DFT results

Ag<sub>2</sub>ZnSiO<sub>4</sub> in I-4, no. 82, antimony-for-silicon substitution, substitution level 1/4
functional: PBEsol+D3(BJ)
theoretical gap between filled and empty levels: 0.000 eV

intermetallic CoAl<sub>3</sub> in P6<sub>3</sub>/mmc, no. 194, neutral vacancy on the cobalt sublattice, 32 atoms/cell
functional: r²SCAN
mean outward shift of the defect site's first shell of neighbours: -0.009 Å
largest shift of a host atom: 0.121 Å